First-principles data

formula  case  theory  remark  result
Ir_Al defect in the topmost plane of the Al-terminated (100) surface of RuAl  -  BEEF-vdW on rescaled rev-vdW-DF2 geometries  the same calculation in rev-vdW-DF2 missed its lab check on pure metals  E_sub (Ir replacing Al, solid Ir and Al as references) 2.12 eV; segregation energy relative to the equivalent site 5.8 Å below the surface (negative if this site is favored) -0.08 eV
H_Si defect 2.8 Å beneath the Si/Ti-terminated (131) surface of C54 TiSi2  axes a < b < c, H sits at the side of the vacancy, whose formation is included  RPBE on rescaled rev-vdW-DF2 geometries  the same calculation in rev-vdW-DF2 missed its lab check on pure metals; metastable, as a structure with a displaced host atom lies lower  substitution energy E_sub, H on Si site, μ_H = ½ μ(H2, gas), μ_Si = μ(bulk Si) 2.11 eV; segregation energy relative to the equivalent site 4.6 Å below the surface (negative if this site is favored) -0.09 eV
Zr-substituted Ru(10-11) (one host atom replaced in the top layer)  -  BEEF-vdW on rescaled rev-vdW-DF2 geometries  the same calculation in rev-vdW-DF2 missed its lab check on pure metals  E_sub (Zr replacing Ru, solid Zr and Ru as references) -1.70 eV; segregation energy relative to the equivalent site 4.4 Å below the surface (negative if this site is favored) -1.20 eV
Pt in place of one Ni atom 4.0 Å below the ferromagnetic Ni(111) surface  -  r2SCAN+rVV10 on rescaled rev-vdW-DF2 geometries  the same calculation in rev-vdW-DF2 missed its lab check on pure metals  substitution energy ΔE_sub (Pt source: solid Pt, Ni sink: bulk ferromagnetic Ni) -0.21 eV
Ti5Si3(0001) slab with one Sn atom substituted at the Si site 5.1 Å below its Si/Ti-terminated surface  -  RPBE on rescaled rev-vdW-DF2 geometries  the same calculation in rev-vdW-DF2 missed its lab check on pure metals  substitution energy E_sub (Sn from solid α-Sn, Si to solid Si) 1.59 eV
substitutional Rh on one Si site 3.1 Å below the Si-terminated PtSi(011) surface  indexed with b < a < c  rev-vdW-DF2  this method missed its lab check on pure metals  E_sub (Rh replacing Si, solid Rh and Si as references) 1.53 eV; segregation energy relative to the equivalent site 5.1 Å below the surface (negative if this site is favored) -0.11 eV
Si/Ti-terminated TiSi(210) with one Ti atom 3.1 Å below the surface replaced by Ga  cell axes ordered b < c < a, Ga displaced from the lattice site after relaxation  r2SCAN+rVV10 on rescaled rev-vdW-DF2 geometries  the same calculation in rev-vdW-DF2 missed its lab check on pure metals  substitution energy of Ga for Ti (Ga referenced to gas-phase GaH3 minus 3/2 H2, Ti to solid Ti) 1.74 eV; segregation energy relative to the equivalent site 5.1 Å below the surface (negative if this site is favored) -0.53 eV
I in place of one Si atom in the top plane of the Mo/Si-terminated tetragonal MoSi2(110) surface  I relaxes off the site  r2SCAN+rVV10 on rescaled rev-vdW-DF2 geometries  the same calculation in rev-vdW-DF2 missed its lab check on pure metals  substitutional formation energy E_f (μ_I from gaseous HI minus 1/2 H2, μ_Si from bulk solid Si) -0.94 eV; segregation energy relative to the equivalent site 4.5 Å below the surface (negative if this site is favored) -5.83 eV
Al/Rh-terminated RhAl(110) with one Rh atom 0.2 Å below the surface replaced by Pd  -  rev-vdW-DF2  this method missed its lab check on pure metals  E_sub (Pd replacing Rh, solid Pd and Rh as references) -0.11 eV; segregation energy relative to the equivalent site 4.3 Å below the surface (negative if this site is favored) -0.66 eV
Ti atom occupying an Ru site in amorphous Ru50Zr50  averaged over sites  RPBE on r2SCAN geometries  not checked against measurements; a learned potential made the glass  substitution energy relative to bulk Ti and bulk Ru 0.46 eV
Ni/Si-terminated NiSi(010) with one Si atom 1.6 Å below the surface replaced by Mo  indexed with b < a < c  BEEF-vdW on rescaled rev-vdW-DF2 geometries  the same calculation in rev-vdW-DF2 missed its lab check on pure metals; a host atom moved far off its site; metastable, as a structure with a displaced host atom lies lower  E_sub (Mo replacing Si, solid Mo and Si as references) 1.48 eV; segregation energy relative to the equivalent site 5.0 Å below the surface (negative if this site is favored) -1.31 eV
P atom occupying an Hf site in amorphous Hf41Si11N48  averaged over sites  PBEsol on r2SCAN geometries  not checked against measurements; a learned potential made the glass  substitution energy relative to bulk P and bulk Hf 2.99 eV
Ag atom occupying an W site in amorphous Ni55W45  averaged over sites  PBEsol on r2SCAN geometries  not checked against measurements; a learned potential made the glass; only 1 site gave a value  substitution energy relative to bulk Ag and bulk W 1.37 eV
single Nb-for-Ni substitution 4.3 Å under the terminating Al plane of NiAl(100)  -  BEEF-vdW on rescaled rev-vdW-DF2 geometries  the same calculation in rev-vdW-DF2 missed its lab check on pure metals; the clean slab may be magnetic  substitution energy ΔE_sub (Nb source: solid Nb, Ni sink: bulk ferromagnetic Ni) 2.46 eV
Re atom occupying an Ru site in amorphous Ru37Ta37N26  averaged over sites  PBEsol on r2SCAN geometries  not checked against measurements; a learned potential made the glass; only 2 sites gave a value  substitution energy relative to bulk Re and bulk Ru 0.34 eV
Ir_Rh defect 2.2 Å below the Rh(111) surface  -  RPBE on rescaled rev-vdW-DF2 geometries  the same calculation in rev-vdW-DF2 missed its lab check on pure metals  E_sub (Ir replacing Rh, solid Ir and Rh as references) -0.08 eV; segregation energy relative to the equivalent site 4.3 Å below the surface (negative if this site is favored) 0.00 eV
Pd_Ti defect 2.2 Å below the Ti(0001) surface  -  RPBE on rescaled rev-vdW-DF2 geometries  the same calculation in rev-vdW-DF2 missed its lab check on pure metals; magnetic, but relaxed without spin  E_sub (Pd replacing Ti, solid Pd and Ti as references) -0.56 eV; segregation energy relative to the equivalent site 4.5 Å below the surface (negative if this site is favored) 0.35 eV